DFT results

At the transition-state theory on rev-vdW-DF2//r²SCAN+rVV10 (no better than guessing on published processes) level, the initial uptake of (1,3-cyclohexadiene)(p-cymene)ruthenium with no inhibitor on bare W(110) as against amorphous SiO2 with 4.1 × 10¹⁴ OH/cm² (precursor at 10 Pa) (remark: this method missed its lab check on sticking probabilities; first steps on ideal surfaces, not a film's selectivity; one patch of a glass that a learned potential made; the limits are for a further step that takes 1 s or no time; the slab has a lower form; this approach missed its lab check on selectivity; uptake on SiO2 may be too low; uptake on W(110) may be too high) shows a log10 uptake-rate ratio, W(110) over SiO2, at 150 °C (lower bound) of 3.1, a log10 uptake-rate ratio, W(110) over SiO2, at 250 °C (lower bound) of 3.9, a log10 uptake-rate ratio, W(110) over SiO2, at 350 °C (lower bound) of 4.4, an upper bound of log_10(r_W(110)/r_SiO2), r = uptake rate, at 150 °C of 9.8, an upper bound of log_10(r_W(110)/r_SiO2), r = uptake rate, at 250 °C of 11.8 and an upper bound of log_10(r_W(110)/r_SiO2), r = uptake rate, at 350 °C of 12.4.